First-principles data

| Compound | Case | Theory | Remark | ²⁷Al nuclear quadrupole coupling constant (NQCC) [MHz] | Voronoi spin population of the atom [electrons] |
|---|---|---|---|---|---|
| alpha-aluminium oxide | Zn–C defect pair (Zn_Al–C_Al), charge +3, spin 3/2, about C3 symmetry, nucleus: Al with 6 O at 1.84 to 2.00 Å, 1.86 Å from the atom with the most spin, mean of 3 alike | r2SCAN on HSE06 geometries | a state with opposed spins is lower; the ground state is unsure | 2.28 | -0.006 |
| aluminium nitride | Ti–Ge defect pair (Ti_Al–Ge_Al), charge -1, spin 1/2, about Cs symmetry, nucleus: Al with 4 N at 1.83 to 1.91 Å, 3.29 Å from the atom with the most spin, mean of 2 alike | r2SCAN on HSE06 geometries | - | -5.47 | 0.003 |